Calculated properties

According to r2SCAN+U, CuCr(PO₄)₂ in P2₁/m has an elastic tensor component C46 of 8.0 GPa.